Formula, Symmetry, System, Method, Remark, Result
Cd2Zn4S3Se3, P3m1, -0.5% biaxial strain in the (10-10) plane, DFT-HSE06, without LO-TO splitting, highest optical phonon frequency at Γ 326 cm^-1
Na2TlInCl4, "P2/m, #10", -, r²SCAN+rVV10, doubtful, harmonic mean of the directional hole effective masses 1.150 m₀
ZrPt2Ga, P63/mmc, -, DFT-HSE06, -, wavenumber of the lowest-lying optical phonon at the Brillouin zone centre (negative if imaginary) 63.31 cm^-1
Ir2Si, "Fm-3m, #225", -, MACE-MPA-0 (machine-learned potential), -, VRH shear modulus G 93.70 GPa; Hill-averaged Young's modulus 247.1 GPa; elastic stiffness constant C11 444.2 GPa; elastic stiffness constant C12 117.8 GPa; elastic stiffness constant C44 63.49 GPa; Poisson's ratio (Hill) 0.318